First-principles data

RPBE gives a 2D sheet of Br$_2$CrGaS$_2$ a largest on-site spin moment of 3.127 μB. optB88-vdW gives O$_5$Rb$_2$Zr$_2$ (space group No. 123) a V/N of 16.9 Å3/atom. HSE06 gives Sn4AsF4Cl (space group Cm, monoclinic) (pressure: 3 GPa) (remark: doubtful: the step to a band edge, which was taken from another method's bands, may not hold here) a theoretical E$_g$ (direct) of 0.595 eV. HSE06 gives AlP (space group No. 186) (cell parameters taken from AlAs) a theoretical E$_g$ (direct) of 2.885 eV. Experiment gives unstrained AlP (zincblende, F-43m) a smallest direct gap of 3.62 eV (298 K). PBEsol predicts that NiPtSi$_2$ (space group No. 31) (uniaxially strained by +1.2% along [100]) has a length of lattice vector a of 3.541 angstrom, a unit cell dimension b of 5.320 angstrom, a c of 5.725 angstrom, a density of 9.544 g/cc, a ⟨d$_{NN}$⟩ of 2.347 angstrom and a shortest center-to-vertex distance in the Si coordination polyhedron of 2.342 angstrom. PBE predicts that Cd$_2$LiPd$_2$Y$_3$ (space group No. 166) has an enthalpy of formation of -0.30 eV atom⁻¹. SevenNet-l3i5+D3(BJ) (machine-learned potential) gives CaCl$_2$H$_2$K$_2$ (space group No. 123) a V/N of 26.5 Å3/atom. PBEsol predicts that cubic Laves phase Al$_2$Y has a V/N of 19.8 Å3/atom. rev-vdW-DF2 gives NbSi$_4$TaTi$_2$ (space group No. 47) a V/N of 15.1 Å3/atom. rev-vdW-DF2 gives WMo2 (space group C2/m) an electronic density of states near the Fermi level (within about 0.2 eV) of 0.560 states/eV per atom. PBE+D3(BJ) gives ordered GaSe$_{0.75}$S$_{0.25}$ (space group No. 156) (+2% isotropic strain within the (0001) plane) a V/N of 24.4 Å3/atom. PBEsol gives La2TiRuO6 (space group P4/mmm) (at 2 GPa) an electronic density of states near the Fermi level (within about 0.2 eV) of 0.289 states/eV per atom.